{"formula": "monoclinic Pt4Fe3Ti2", "sg": "C2/m", "xc": "PBEsol+SOC", "density of states within about 0.2 eV of the Fermi energy [states/eV per atom]": 0.829, "maximum atom-resolved spin moment [Bohr magnetons]": 2.556, "maximum absolute local orbital moment [Bohr magnetons]": 0.072}